[LDA] Ag4SnSb [P4/mmm], +1.5% biaxial strain in the (110) plane: density of states within about 0.2 eV of the Fermi level = 0.330 states/eV per atom, mean in-plane stress, positive in tension = 2.221 GPa
[PBEsol] α-PtTi, -1% (001) biaxial strain: lowest optical phonon at the zone centre (negative if imaginary) = 70.68 cm⁻¹